DFT results

With PET-OMat-S (machine-learned potential), we obtain for D022 VPd3 (I4/mmm) (+1.2% biaxial strain in the (001) plane) an energy relative to the unstrained structure of 2.765 meV atom⁻¹ and a half-trace of the in-plane stress tensor (compression negative) of 2.418 GPa.
Calculations on TiO2 (anatase) (-1.5% uniaxial strain along [001]) with rev-vdW-DF2 yield an energy relative to the unstrained structure of 0.962 meV atom⁻¹ and a uniaxial stress (tension positive) of -1.835 GPa.